Calculated properties

r2SCAN meta-GGA predicts that W$_2$IrPt intermetallic (Pmm2, #25) (ε_[010] = +3%, uniaxial) has a density of states N(E) averaged over approximately E$_F$ ± 0.2 eV of 0.474 states/eV per atom, a mean Fermi velocity ⟨v$_F$⟩ of 5.644 10⁵ m/s, a strain energy of 22.43 meV atom⁻¹ and a σ (uniaxial, tension positive) of 15.76 GPa.
r2SCAN meta-GGA predicts that the barium bismuth niobium oxide Ba$_2$BiNbO$_6$ (P4/mmm, #123) (5 GPa) has a density of states N(E) averaged over approximately E$_F$ ± 0.2 eV of 0.128 states/eV per atom.
WC predicts that HfNb$_4$C$_2$N$_3$ (R3m, #160) has a density of states N(E) averaged over approximately E$_F$ ± 0.2 eV of 0.390 states/eV per atom.
DFT (PBE) gives CrNbCSi (R3m, #160) (4.5 GPa) a density of states N(E) averaged over approximately E$_F$ ± 0.2 eV of 0.890 states/eV per atom, a mean Fermi velocity ⟨v$_F$⟩ of 2.682 10⁵ m/s, a spin polarisation near the Fermi level of -13.58 % and a highest spin magnetic moment among all atomic sites of 0.369 Bohr magnetons.